| crystal | space group | case | functional | remark | result | observed |
|---|---|---|---|---|---|---|
| TaPt6Sn | P4/mmm | on the lattice of TaPt6Ga | GGA-PBEsol | - | DOS within ~0.2 eV of E_F 0.525 states/eV per atom; isotropic shear modulus μ (Hill approximation) 101.1 GPa; VRH Young's modulus 273.8 GPa; elastic stiffness coefficient c11 434.9 GPa; elastic stiffness coefficient c12 248.5 GPa; elastic stiffness coefficient c13 257.1 GPa | - |
| Al6Ag2NiMo | Amm2 | at 9 GPa | r2SCAN+SOC | - | DOS within ~0.2 eV of E_F 0.276 states/eV per atom | - |
| Nb2PdSe6 | - | 2D form | r2SCAN+rVV10 | - | DOS within ~0.2 eV of E_F 0.156 states/eV per atom | - |
| CuSr | R-3m | +1.5% equibiaxial strain in (0001) | r²SCAN | - | DOS within ~0.2 eV of E_F 0.544 states/eV per atom; mean Fermi velocity ⟨v_F⟩ 5.219 10⁵ m/s; energy difference ΔE with respect to the unstrained lattice 2.950 meV/atom; average in-plane stress (tensile positive) 1.007 GPa | - |
| Ta3Hf3Si4 | Amm2 | [100] axis strained uniaxially by -2% | GGA-PBEsol | - | DOS within ~0.2 eV of E_F 0.300 states/eV per atom; energy difference ΔE with respect to the unstrained lattice 4.036 meV/atom; σ_uniaxial (tensile > 0) -3.838 GPa | - |
| AlCu6La2 | P-3m1 | - | DFT-LDA | - | DOS within ~0.2 eV of E_F 0.549 states/eV per atom | - |
| Hf5Ga2C3 | R-3m | -1.6% biaxial strain in the (10-10) plane | r²SCAN | - | DOS within ~0.2 eV of E_F 0.238 states/eV per atom; energy difference ΔE with respect to the unstrained lattice 9.331 meV/atom; average in-plane stress (tensile positive) -6.105 GPa | - |
| B2 FeCo | - | under uniaxial strain of +1.6% in the [001] direction, other dimensions fixed | PBEsol+SOC | - | DOS within ~0.2 eV of E_F 0.815 states/eV per atom; largest on-site spin moment 2.732 μB; maximum absolute m_orb over all atomic sites 0.068 μB | unstrained FeCo (Pm-3m): ordered moment 2.9 μB (for Fe) |
| Ni3AgSb2Bi | Cm | +0.75% uniaxial strain along [001] | r²SCAN | - | DOS within ~0.2 eV of E_F 0.416 states/eV per atom; energy difference ΔE with respect to the unstrained lattice 0.342 meV/atom; σ_uniaxial (tensile > 0) 0.738 GPa | - |
| BaNiSe3 | P63/mmc | - | GGA-PBEsol | - | DOS within ~0.2 eV of E_F 0.756 states/eV per atom | - |
| Mo2Mn5 | I4/mmm | - | r²SCAN | doubtful | DOS within ~0.2 eV of E_F 0.998 states/eV per atom; spin polarisation near the Fermi level -23.88 %; largest on-site spin moment 3.832 μB | - |
| Al3Au4La | P4/mmm | - | r2SCAN+D3(BJ)-ATM+SOC | - | DOS within ~0.2 eV of E_F 0.489 states/eV per atom | - |
| Pd4RhSc5 | P4/mmm | -1% equibiaxial strain in (100) | GGA-PBEsol | - | DOS within ~0.2 eV of E_F 0.629 states/eV per atom; average in-plane stress (tensile positive) -1.810 GPa | - |
| NbRbCs2OF5 | I4mm | - | rVV10 | doubtful: a missing or small moment may come from starting with too little spin, or none | DOS within ~0.2 eV of E_F 0.548 states/eV per atom | - |
| TiAl3-type Pd3V | - | - | optPBE-vdW | not the ground state | DOS within ~0.2 eV of E_F 0.862 states/eV per atom; mean Fermi velocity ⟨v_F⟩ 2.875 10⁵ m/s; spin polarisation near the Fermi level 37.39 %; largest on-site spin moment 0.681 μB | - |
| Zn4PbTe5 | R-3m | at 1 GPa | GGA-PBEsol | doubtful | DOS within ~0.2 eV of E_F 0.298 states/eV per atom | - |